Calculated properties

| crystal | symmetry | system | functional | calculated band gap [eV] |
|---|---|---|---|---|
| orthorhombic Cd3ZnSe4 | Amm2, no. 38 | - | HSE06 | 1.79 |
| tetragonal ZnCuLa4 | P4/mmm, no. 123 | - | HSE12 | 0.00 |
| tetragonal NiRuSc2 | P4/mmm, no. 123 | (110) slab, 6.7 Å film | HSE06 | 0.00 |
| tetragonal Ni6SbTe2 | I4mm, no. 107 | - | HSE12 | 0.00 |
| rhombohedral CuLuO3 | R-3c, no. 167 | - | PBEsol | 0.00 |
| Ga4TeSeS2 | Pm | sheet, 3 layers | LDA | 1.01 |
| orthorhombic GaAlAu6Sr4 | Fmm2, no. 42 | - | HSE12s | 0.00 |
| rhombohedral Au2PdMg4 | R-3m, no. 166 | - | r²SCAN+SOC | 0.00 |
| Rb2SnZn2Te4 | C2/m | (010) surface, 8.9 Å film | PBEsol | 1.08 |
| hexagonal Cu4Ti3Si2 | P-62m, no. 189 | (10-10) slab, 15.7 Å film | HSE06 | 0.00 |
| AuCu5 | Cmmm | (100) surface, 3.7 Å film | HSE06 | 0.00 |
| rhombohedral Ca2PBr | R-3m, no. 166 | - | HSE06 | 2.28 |